tetragonal TiCo4Si3 [No. 139], under 9 GPa / PBEsol / unit-cell parameter a 3.761 angstrom / c-axis lattice parameter 11.91 angstrom / ρ 7.247 g/cm^3 / nearest-neighbor distance averaged over all atoms 2.353 angstrom / mean bond length between the Si site and its 14 nearest neighbours 2.544 angstrom